Crystal, Case, Functional, Remark, Result
α-cristobalite SiO₂(101) with single silanols (one OH per surface Si) at 4.9 per nm², "reaction O-Sn(NMe2)3* + H2O → O-Sn(NMe2)2(OH)* + HNMe2 (co-reactant's ligand exchange; following O-H* + Sn(NMe2)4 → O-Sn(NMe2)3* + HNMe2; the grafted Sn is bonded to one O of the surface), in-plane supercell area 1.63 nm²", r2SCAN+rVV10, this method missed its lab check on barriers; a barrierless path may exist; a lower path may exist, "activation barrier (from the adsorbed state) 0.17 eV; transition-state energy (relative to the separated reactants) -0.62 eV; reverse barrier (from the adsorbed products) 0.29 eV; overall barrier (largest rise from any state to a later one, desorption included) 0.80 eV"
F-terminated Si(111), "reaction H2(g) + F* → H* + HF(g) (exchange with a surface group; the two bonds swap partners) at a surface Si atom, in-plane supercell area 1.15 nm²", r2SCAN+rVV10, not checked against measurements, activation barrier (from the adsorbed state) 2.15 eV; transition-state energy (relative to the separated reactants) 2.13 eV; reverse barrier (from the adsorbed products) 1.42 eV